DFT results

Hf$_2$SSe$_3$ in P3m1, No. 156, neutral antisite Se on the S sublattice, 24-atom supercell at -2% equibiaxial strain parallel to (0001), pure elements as reservoirs
functional: MS2
remark: doubtful: it includes the strain energy of another functional's geometry
formation energy E$_f$: 0.54 eV

MgCuAl2 in Cmcm, neutral Mg vacancy, 32-atom cell, from the pure elements
functional: PBEsol
formation energy E$_f$: 1.53 eV

TiPtSe$_4$ in P$\bar{3}$m1, No. 164, neutral Se monovacancy (next to 3 Pt), 24-atom supercell, elemental reference states
functional: PBE+D3(BJ)
formation energy E$_f$: 1.93 eV

LuNi2B2C in I4/mmm, neutral B vacancy, 30-atom cell, from the pure elements
functional: r2SCAN
remark: doubtful: it includes the strain energy of another functional's geometry
formation energy E$_f$: 1.71 eV

rutile RuO$_2$, neutral H interstitial defect, supercell of 24 atoms, under oxygen-rich conditions
functional: PBE
remark: doubtful: it includes the strain energy of another functional's geometry
formation energy E$_f$: 0.12 eV

ZrBrCl in P4/nmm, No. 129, neutral Cl monovacancy, 24-atom supercell, elemental reference states
functional: PET-OMat-S (machine-learned potential)
formation energy E$_f$: 2.08 eV

Ge$_5$SiN$_8$ in R$\bar{3}$m, No. 166, neutral Ge monovacancy (6-fold site), 28-atom supercell, elemental reference states
functional: LDA
remark: doubtful: it includes the strain energy of another functional's geometry
formation energy E$_f$: 7.89 eV

Sc$_2$InN$_3$ in Immm, No. 71, neutral O interstitial defect, 30-atom supercell under +2.4% (001) biaxial strain ({110} of the parent cubic lattice), pure-element chemical potentials
functional: PBEsol
formation energy E$_f$: 0.13 eV

ZrTi$_2$SnTe$_8$ in P2/m, No. 10, neutral antisite Ti on the Te sublattice (next to 2 Ti and 1 Zr), 24-atom supercell, elemental reference states
functional: LDA
remark: doubtful: it includes the strain energy of another functional's geometry
formation energy E$_f$: 2.18 eV

ZrPtSi in Pnma, No. 62, neutral Pt monovacancy, 24-atom supercell, elemental reference states
functional: PET-OMAD-S (machine-learned potential)
formation energy E$_f$: 3.10 eV

fcc Pt, neutral Pt vacancy, 27-atom supercell, elemental reference states
functional: r2SCAN
formation energy E$_f$: 0.64 eV
experimental value: Pt (fcc, Fm-3m): vacancy formation energy = 1.49 eV (monovacancy, from mono- and divacancy analysis of self-diffusion)

In$_6$P$_3$AsSb$_2$ in P3m1, No. 156, neutral antisite Sb on the P sublattice (site 2 of 3), 36-atom supercell, elemental reference states
functional: SevenNet-0 (machine-learned potential)
formation energy E$_f$: 0.21 eV

Si6Ge5Sn in P3m1, neutral Sn interstitial, 36-atom cell, from the pure elements
functional: PBEsol
remark: doubtful: it includes the strain energy of another functional's geometry
formation energy E$_f$: 2.21 eV

Ge$_7$SeTe$_6$ in R3, No. 146, neutral antisite Ge on the Te sublattice (site 1 of 2), 28-atom supercell, elemental reference states
functional: MACE-MPA-0 (machine-learned potential)
formation energy E$_f$: 1.20 eV

LaRhGe$_3$ in Fmm2, No. 42, neutral antisite Ge on the Rh sublattice, +1.2% biaxial epitaxial strain on (110) (ordered-phase indexing), 25-atom simulation cell, elemental phases as reference
functional: optB88-vdW
remark: doubtful: it includes the strain energy of another functional's geometry
formation energy E$_f$: 3.42 eV

Mg$_4$CdZnAs$_4$ in P1, No. 1, neutral antisite Zn on the As sublattice (next to 1 Cd and 6 Mg), 30-atom supercell, elemental reference states
functional: rSCAN
remark: doubtful: it includes the strain energy of another functional's geometry
formation energy E$_f$: 3.37 eV

InGaN$_2$ in P3m1, No. 156, neutral antisite In on the Ga sublattice, 36-atom supercell, elemental reference states
functional: PET-MAD-S 1.6 (machine-learned potential)
formation energy E$_f$: 0.82 eV

ZrMoPt$_4$Si$_6$ in Pm, No. 6, neutral Pt interstitial, 24-atom supercell, elemental reference states
functional: LDA
remark: doubtful: it includes the strain energy of another functional's geometry
formation energy E$_f$: 1.29 eV

Ca$_4$In$_2$N in I4$_1$/amd, No. 141, neutral C interstitial defect, 28-atom supercell, elemental reference states
functional: PBEsol
formation energy E$_f$: 2.18 eV

Sn$_3$SiO$_8$ in R$\bar{3}$, No. 148, neutral O monovacancy (next to 3 Sn), 24-atom supercell, elemental reference states
functional: PBE
formation energy E$_f$: 2.96 eV

BaAu$_2$ in P6/mmm, No. 191, neutral Ba monovacancy, supercell of 36 atoms, under barium-rich conditions
functional: r2SCAN
formation energy E$_f$: 3.45 eV

NiO in R$\bar{3}$m, No. 166, neutral O monovacancy, supercell of 28 atoms, under oxygen-rich conditions
functional: PBEsol
formation energy E$_f$: 2.45 eV

In$_2$PAs in I$\bar{4}$2d, No. 122, neutral antisite In on the As sublattice, 32-atom supercell, elemental reference states
functional: PBEsol
formation energy E$_f$: 2.00 eV

In$_5$GaSe$_6$, neutral antisite Ga on the Se sublattice (site 5 of 6) in a sheet, 36-atom supercell, elemental reference states
functional: PBEsol
formation energy E$_f$: 3.05 eV